Formula & Symmetry & System & Theory & Remark & Result \\
\hline
α-cristobalite SiO$_{2}$(101) slab bearing 4.9 single silanols (≡Si-OH) per square nanometer of surface & - & band of the Si-O stretch of OH bonded to Si (mixed with the motion of the slab's own bonds; bend of OH bonded to Hf and Si; 5 modes per cell) at the reacting site after the step O-H* + Hf(OMe)4 → O-Hf(OMe)3* + MeOH, slab model with a cell area of 1.6 nm² & r2SCAN+rVV10 & such values missed their lab check in r2SCAN+rVV10; the product may have lower forms & harmonic wavenumber of the band's lowest mode 958 cm-1; harmonic wavenumber of the band's highest mode 1004 cm-1 \\
SiCl$_{4}$ on Si-terminated MnP-type RhSi(011) (cell axes b < a < c) pre-covered with 12.6 Si/nm² & - & periodic surface cell of 1.58 square nanometres & RPBE//rev-vdW-DF2 & the same calculation in rev-vdW-DF2 missed its lab check on clean surfaces; the search may have missed a lower arrangement of the layer & adsorption energy (negative if bound) 0.26 eV; change in adsorption energy from the clean surface (positive if weaker) -0.02 eV \\
V$_{2}$AlC & P6$_{3}$/mmc & Mₙ₊₁AXₙ structure, (0001) plane sheared along [1$\bar{1}$00], remaining stresses relaxed to zero & RPBE & - & true shear stress (at 12.2% shear strain) 12.4 GPa; true shear stress (at 12.7% shear strain) 12.3 GPa; true shear stress (at 13.1% shear strain) 12.0 GPa; true shear stress (at 14% shear strain) 10.7 GPa \\
the gas-phase abstraction Ru(C6H6)(chd) + F → Ru(cyclo[CH2CHCHCHCHCH])(C6H6) + HF & - & chd: 1,3-cyclohexadiene & PW6B95-D3(BJ)//ωB97X-D3(BJ) & the same calculation in ωB97M-V missed its lab check on transition metals' reaction enthalpies & reaction enthalpy at 298 K -211.8 kJ/mol \\
the aqueous cleavage of the Si-O bond of Si(OH)3-OPO(OH)2 (a cluster model of phosphosilicate glass) by OH⁻ with N(CH3)4⁺ & - & 3 further explicit waters, etchant at 1 mol/L, its parts already together, associative path & PBE0-D3(BJ)/SMD//B3LYP-D4 & this method missed its lab check & Gibbs energy of the reactant complex relative to the separated reactants (25 °C) -105.8 kJ/mol; Gibbs energy of the first transition state relative to the separated reactants (Si-O forms and H transfer, 25 °C) -55.0 kJ/mol; Gibbs energy of the intermediate relative to the separated reactants (adduct, 25 °C) -60.7 kJ/mol; Gibbs energy of the second transition state relative to the separated reactants (Si-O breaks, 25 °C) -50.0 kJ/mol; Gibbs energy of the product complex relative to the separated reactants (25 °C) -103.8 kJ/mol \\
β-Si3N4(0001) with 6.0 NH2 and 6.0 NH per nm² & - & Si atom (in C4H13N2Si; bonded to H and 2 N, and to N of the surface) of the adsorbed product of the step N-SiH2(NHtBu)* + NH2 → N-SiH(NH2)(NHtBu)* + H (earlier: SiH2(NHtBu)2 binds at N-H and loses NHtBu as tBuNH2), coverage 0.67 per nm² & r2SCAN+rVV10 & the product may have lower forms & bond length Si-H 1.49 Å; shortest bond length Si-N 1.72 Å; longest bond length Si-N 1.74 Å; bond length Si-N (to the surface) 1.71 Å; height above the adsorbate-free surface's top heavy atom 1.6 Å \\
gas-phase reaction Mo(N(CH3)2)4 + SiH(NH2)3 → MoH(N(CH3)2)3 + Si(NH2)3(N(CH3)2) & - & second reactant: a molecular model of a hydride on nitride; surface modeled: silicon nitride & ωB97X-D3(BJ) & - & Mo-N distance (reacting bond in the first reactant) 1.93 Å; Mo-N Mayer bond order (reacting bond in the first reactant) 0.96; Hirshfeld charge on the Mo in the first reactant 0.64 e; Si-H distance (reacting bond in the second reactant) 1.49 Å; Si-H Mayer bond order (reacting bond in the second reactant) 0.95; Hirshfeld charge on the Si in the second reactant 0.42 e \\
β-Ga2O3 & C2/m & Zr on Ga's site next to interstitial O, in its lowest form at each charge & hybrid DFT (HSE06) & not checked against measurements & relaxation volume (charge -1, Fermi level at the valence band top) 18.9 Å³; relaxation volume (charge -1, Fermi level at the conduction band bottom) 11.4 Å³; slope of the formation energy with tensile biaxial strain in the (001) plane (charge -1, Fermi level at the valence band top) -312 meV/%; slope of the formation energy with tensile strain under uniaxial stress along [100] (charge -1, Fermi level at the valence band top) -57 meV/% \\